Computed values

According to r2SCAN, AuZr2 (space group I4/mmm) has an integrated solar absorptance A_sol of an optically flat surface of 41 %, a plasmonic FOM (−Re ε/Im ε) at 633 nm of 0.03, a reflectance at 633 nm of 60 %, a light transmittance τv of a layer of thickness 10 nm under daylight illumination of 19 %, a ΔR between polarizations at 633 nm of 1 points and a mean imaginary relative permittivity ε″ due to interband transitions in the 800–2500 nm range of 38.0.

According to r²SCAN+rVV10, ordered InSe0.5S0.5 (space group Pmma) has a m*_DOS,e of 0.47 m₀, an electron effective mass in the lightest direction of 0.12 m₀, a largest principal value of the conduction-band effective mass tensor of 0.97 m₀, a splitting between the lowest and next conduction bands at the conduction band minimum of 0.82 eV, a m*_DOS,h of 0.56 m₀ and a hole effective mass in the lightest direction of 0.25 m₀.

According to linear response in PBEsol, PbZnCa (space group P63mc) has an electron-phonon coupling constant of 0.16.

At the r2SCAN level, YIrC (space group P213) shows a mass density of 10.61 g/cm3, an E_coh of 6.79 eV atom⁻¹ and a Fermi-level density of states of 0.338 per eV per atom.

At the r2SCAN level, Nb3Re (space group Immm) shows a bulk modulus of 222 GPa.

According to r2SCAN, GaWN3 (space group Cc) (temperature: 300, grain: 50) has a proportion of heat-carrying phonon scattering due to four-phonon interactions in an r2SCAN BTE calculation at 300 K of 9 %, a phonon mean-free-path at a normalised accumulated thermal conductivity of 0.5 at 300 K (Peierls–Boltzmann equation, r²SCAN) of 70.1 nm and a κL/κL,bulk for a grain size of 50 nm (r2SCAN, 300 K) of 44 %.

At the r2SCAN level, AlAuTi (space group P-6m2) shows a net magnetic moment μ of 0.00 Bohr magnetons per atom.

At the r²SCAN+D4 level, HgIBr (space group P42mc) shows a volume per atom of 37.2 Å^3/atom.